Calculated properties

## Ga(C₃H₄N₂)₂(OH)(H₂O)₃²⁺ (aq), octahedral, singlet, ligand bound by 2 ring N, protonated at ring N ×2; ligand, in any protonation state: imidazole
B3LYP-D4/C-PCM with 12 explicit outer waters results
avg. d(Ga–N_ring): 2.042 Å
d_avg(Ga–OH): 1.939 Å
mean Ga–O(aqua) distance: 2.053 Å
H-bond count with outer waters (solute as donor): 8
number of hydrogen bonds accepted from outer-sphere water molecules: 2